Computed values

bare Ag(111), ordered monolayer of the alkyne C12H5F17 (R-C≡CH → RCC* + ½ H2, R = 1H,1H,2H,2H-perfluorodecyl), 3.47 molecules per nm², 1 per cell | rev-vdW-DF2 (remark: this kind of calculation missed its lab check; such changes were mostly too negative) | ΔWF upon coating 0.41 eV
bare Ta(110) substrate, ordered monolayer of the alkyne C20H38 (R-C≡CH → RCC* + ½ H2, R = octadecyl), 4.35 molecules per nm², 1 per cell | BEEF-vdW on rev-vdW-DF2 geometries (remark: this kind of calculation missed its lab check; such changes were mostly too negative) | ΔWF upon coating -0.91 eV
unfunctionalized NiAl(110), ordered monolayer of the thiol C10H5F17S (R-SH → RS* + ½ H2, R = 1H,1H,2H,2H-perfluorodecyl), 2.89 molecules per nm², 1 per cell | rev-vdW-DF2 (remark: this kind of calculation missed its lab check; such changes were mostly too negative) | ΔWF upon coating -0.04 eV
uncovered (110) surface of SnO2 with the rutile structure, ordered monolayer of the thiol C10H5F17S (R-SH → RS* + H*, R = 1H,1H,2H,2H-perfluorodecyl, H* on a surface anion), 2.33 molecules per nm², 1 per cell | optB88-vdW on rev-vdW-DF2 geometries (remark: this kind of calculation missed its lab check; sensitive to the slab's thickness; such changes were mostly too negative) | coating-induced work function change Δφ from the vacuum level shift under flat-band conditions -0.05 eV